Computed values

ordered Ba0.5Sr0.5SbO3 in Cm / MACE-MPA-0 (machine-learned potential) / bulk modulus: 110 GPa
SiBi4Te7 in P-3m1, +1.5% biaxial strain in the (0001) plane, other dimensions held / r2SCAN+rVV10 / strain energy: 4.107 meV/atom / half-trace of the in-plane stress tensor (compression negative): 1.299 GPa